Simulation summary

1. zinc-blende SiGe, Ge vacancy, atomically ordered alloy, net magnetization 1 μB/cell (q = -1), 2 μB/cell (q = -2): DD-r2SCAN (remark: the same atoms are lower as another defect; the spin is unsure; from an extrapolated curve; such barriers missed their lab check, and real ones can be far lower) classical thermal barrier for hole capture from the 1D configuration-coordinate model, starting charge state -2 0.76 eV
2. H2O + Si(OH)(PH2)(SiH3)2 → Si(OH)2(PH2)(SiH3) + SiH4 (in water), in pure water, 1 M undissociated molecules, continuum solvation only: DLPNO-CCSD(T)/CBS//B3LYP-D4 plus ωB97M-V/SMD solvation (remark: checked against only a few measurements) ΔG at 25 °C -100.8 kJ mol⁻¹
3. the gas-phase dissociative electron attachment e⁻ + BF(NH2)2 → BF(NH2) + NH2⁻: B2GP-PLYP-D3(BJ)//ωB97X-D3(BJ) (remark: not checked against measurements) 0 K thermochemical threshold energy 4.86 eV
4. BN(a) → B(a) + N(a) dissociation step on the Ru(0001) facet: harmonic transition-state theory on r2SCAN+rVV10//rev-vdW-DF2 (remark: the same calculation in rev-vdW-DF2 missed its lab check on barriers) log₁₀ of the forward rate constant k_f (s⁻¹) at 200 °C 1.9, log₁₀ of the forward rate constant k_f (s⁻¹) at 300 °C 3.8, log₁₀ of the forward rate constant k_f (s⁻¹) at 400 °C 5.2, lg(k_rev/s⁻¹) at 300 °C, site-normalised, unit coverages -0.3